DFT results

[harmonic transition-state theory on r2SCAN+rVV10//rev-vdW-DF2] Rh(Me-amd)(CO)2(ads) → Rh(CH3NC(CH3)NCH2)(CO)2(ads) + H(ads) on the Rh(111) surface precovered with 11.4 Al atoms per nm², 1.57 nm² cell, Me-amd: N,N'-dimethylacetamidinate (remark: the same calculation in rev-vdW-DF2 missed its lab check on clean surfaces' barriers; the surface itself rearranges; the layer rearranges into a higher form than its reference, and a lower one may exist; an adsorbed state may be short-lived; it may split as it lands; the layer has a lower arrangement that the search missed; the search may have missed a lower arrangement of the layer; the slab's lower magnetic state isn't used; may be too fast, as any rise to the separated fragments isn't counted): log10(kf/s⁻¹) at 200 °C = 3.1, log10(kf/s⁻¹) at 300 °C = 4.8, log10(kf/s⁻¹) at 400 °C = 6.0
[harmonic transition-state theory on optB88-vdW//rev-vdW-DF2] dissociation of adsorbed HCOOH into adsorbed HCO and OH on Ru(0001) with 1.3 cyclopentadienyl (Cp) per nm² already adsorbed, 1.59 nm² cell (remark: the same calculation in rev-vdW-DF2 missed its lab check on clean surfaces' barriers): log10(kf/s⁻¹) at 200 °C = 10.3, log10(kf/s⁻¹) at 300 °C = 10.6, log10(kf/s⁻¹) at 400 °C = 10.9
[harmonic transition-state theory on RPBE//rev-vdW-DF2] reaction Ir(EtCp)(CO)2* + O* → Ir(EtCp)(CO)* + CO2* on Ir(111) precovered with 7.4 O per nm², 1.61 nm² cell (remark: may be too fast, as any rise to the separated fragments isn't counted): log10 k_fwd (s⁻¹ per site, unit coverages) at 200 °C = -7.5, log10 k_fwd (s⁻¹ per site, unit coverages) at 300 °C = -3.9, log10 k_fwd (s⁻¹ per site, unit coverages) at 400 °C = -1.4
[harmonic transition-state theory on rev-vdW-DF2] the reaction MoO2Cl2* → MoO2Cl* + Cl* on Mo(321) precovered with 5.4 Al per nm², 1.11 nm² cell (remark: this method missed its lab check on clean surfaces' barriers; it may split as it lands; may be too fast, as any rise to the separated fragments isn't counted): log10(kf/s⁻¹) at 200 °C = 7.4, log10(kf/s⁻¹) at 300 °C = 8.4, log10(kf/s⁻¹) at 400 °C = 9.1
[harmonic transition-state theory on rev-vdW-DF2] Al(CH3)2Cl* → Al(CH3)2* + Cl* step on a θ-CuAl2(101) slab with mixed Al/Cu termination (remark: this method missed its lab check on barriers): log10(kf/s⁻¹) at 200 °C = 12.7, log10(kf/s⁻¹) at 300 °C = 12.8, log10(kf/s⁻¹) at 400 °C = 12.9, log10 of the reverse rate constant in s⁻¹ at 300 °C, per site at unit coverages = 12.9, log10 γ at 300 °C, γ = reaction probability per gas-surface collision = 0.0
[harmonic transition-state theory on optB88-vdW//rev-vdW-DF2] splitting of adsorbed CoCl2 into adsorbed CoCl and one chlorine adatom on Si-terminated CoSi2(111) with silicon predeposited at an areal density of 16.1 atoms/nm², 1.12 nm² cell (remark: the same calculation in rev-vdW-DF2 missed its lab check on clean surfaces' barriers; it may split as it lands): log10(kf/s⁻¹) at 200 °C = 4.6, log10(kf/s⁻¹) at 300 °C = 6.1, log10(kf/s⁻¹) at 400 °C = 7.1